HSEsol run on tetragonal Ga₃Nb (space group I4/mmm), ε_[001] = +0.8%, uniaxial finished: D(E) averaged from about 0.2 eV below to about 0.2 eV above E_F = 0.099 states/eV per atom, strain energy per atom = 0.871 meV per atom, σ (uniaxial, tension positive) = 2.259 GPa
PBEsol+D3(BJ) run on rhombohedral ZnCdMg₂S₄ (space group R3m) finished: calculated minimum direct band gap = 1.291 eV
DFT-r2SCAN run on rhombohedral ZnHg₄Se₂Te₃ (space group R3m), biaxial ε_∥ = -3%, (11-20) plane finished: V/N = 30.8 Å³/atom
DFT-PBEsol run on Nb2Mn3Sn (space group R-3m), on the lattice of Nb2Mn3Ge finished: lowest q = 0 optical phonon frequency ν_opt (minus sign if imaginary) = 81.59 cm-1
PET-OMat-S (machine-learned potential) run on tetragonal Pd₂V₃ (space group I4/mmm) finished: B_0 = 171 GPa
DFT (LDA) run on cubic Ag₃Pt (space group Pm-3m), external pressure of 8 GPa finished: lowest q = 0 optical phonon frequency ν_opt (minus sign if imaginary) = 133.2 cm-1
LAK run on cubic Al₂Pt₆B (space group Fm-3m) finished: D(E) averaged from about 0.2 eV below to about 0.2 eV above E_F = 0.439 states/eV per atom
GW (G₀W₀@r²SCAN) run on rhombohedral AuCa₂As (space group R3m), at the lattice parameters of Ba₂AuAs finished: calculated bandgap = 1.70 eV
PET-OMAD-S (machine-learned potential) run on Cs2RbTlCl4 (space group I4/mmm), -2% uniaxial strain along [001] finished: V/N = 36.7 Å³/atom
r²SCAN+rVV10 run on HfZrAg10 (space group I4/mmm) finished: V/N = 17.7 Å³/atom
DFT-PBEsol run on cubic InIrZrMg (space group F-43m), ε_[110] = +1.5%, uniaxial (remark: doubtful) finished: static dielectric constant κ = 37.5
SevenNet-0 (machine-learned potential) run on TaTiRu3Co3 (space group P4mm) finished: B_0 = 218 GPa
DFT (LDA) run on hexagonal BiCu₂Ca₂As (space group P-6m2) finished: D(E) averaged from about 0.2 eV below to about 0.2 eV above E_F = 0.184 states/eV per atom
PET-OMat-S (machine-learned potential) run on La6BiPSe4 (space group C2/m) finished: lowest q = 0 optical phonon frequency ν_opt (minus sign if imaginary) = 66.37 cm-1
PET-OMAD-S (machine-learned potential) run on AlSiP (space group P3m1), -4.5% uniaxial strain along [0001], other dimensions held finished: strain energy per atom = 21.49 meV per atom, σ (uniaxial, tension positive) = -7.635 GPa
MEAM (force field) run on monoclinic Cu₂Pd (space group C2/m), ε_[100] = -1.2%, uniaxial finished: strain energy per atom = 0.650 meV per atom, σ (uniaxial, tension positive) = -1.396 GPa
DFT-PBEsol run on hexagonal In₃Ru₂Ti₃ (space group P-62m) finished: D(E) averaged from about 0.2 eV below to about 0.2 eV above E_F = 0.756 states/eV per atom, shear modulus (VRH average) = 62.72 GPa, Young's modulus E in the Hill approximation = 164.0 GPa, elastic modulus C11 = 238.0 GPa, elastic modulus C12 = 109.7 GPa, elastic modulus C13 = 86.15 GPa
DFT-PBEsol run on tetragonal GaTiAs (space group P4/nmm) finished: bulk resistivity at room temperature = 36.0 μΩ cm
DFT-PBEsol run on Mg2Cd3Te5 (space group I-4m2), +2.4% uniaxial strain along [100] (remark: doubtful) finished: static dielectric constant κ = 10.1
DFT-r2SCAN run on orthorhombic PtZnTi₄ (space group Cmmm) finished: V/N = 15.9 Å³/atom
DFT-HSE06 run on NbCoMo4 (space group Cmm2) finished: calculated bandgap = 0.00 eV
DFT-HSE06 run on tetragonal Pd₃ScMg₂ (space group P4/mmm), ε_[110] = -1.5%, uniaxial (remark: doubtful) finished: strain energy per atom = 2.064 meV per atom
SevenNet-0 (machine-learned potential) run on SrIn5Pd2 (space group Immm) finished: E_f = -0.47 eV per atom
DFT-r2SCAN run on rhombohedral zinc silicon arsenide (ZnSiAs₂) (space group R3m) (remark: without LO-TO splitting) finished: top zone-centre optical mode = 441 cm-1
DFT-r2SCAN run on PbMnF6 (space group R-3) finished: magnetic moment per atom = 0.38 Bohr magnetons per atom
MACE-MPA-0 (machine-learned potential) run on Si2CN4 (space group Aea2), +1.5% shear strain between [001] and [100] finished: strain energy per atom = 0.708 meV per atom, shear stress = 1.111 GPa
DFT-HSE06 run on monoclinic Sn₂Cd₂AsP₃ (space group C2) finished: theoretical density = 4.996 g/cm^3, ⟨d_NN⟩ = 2.546 Å, unit-cell edge length a = 13.12 Å, unit-cell edge length b = 5.971 Å, lattice parameter c = 6.000 Å, ∠(a, c) of the conventional cell = 117.0 degrees
PBE0-1/3 run on monoclinic Ta₂LuLaO₈ (space group C2) (remark: without LO-TO splitting) finished: top zone-centre optical mode = 838 cm-1
WC run on cubic ZnCuTiMg (space group F-43m), external pressure of 15 GPa finished: D(E) averaged from about 0.2 eV below to about 0.2 eV above E_F = 0.488 states/eV per atom, Fermi velocity averaged over the Fermi surface = 4.377 10⁵ m/s
DFT-PBEsol run on rhombohedral GaZn₂Au (space group R3m) finished: lowest q = 0 optical phonon frequency ν_opt (minus sign if imaginary) = 78.48 cm-1
DFT-PBEsol run on powellite (calcium molybdate), under uniaxial strain of +2% in the [001] direction, other dimensions fixed finished: strain energy per atom = 1.910 meV per atom, σ (uniaxial, tension positive) = 2.333 GPa
DFT-r2SCAN run on Mg2Zn2STe2Se (space group Pm), on the lattice of Cd2Zn2STe2Se (remark: without LO-TO splitting) finished: top zone-centre optical mode = 306 cm-1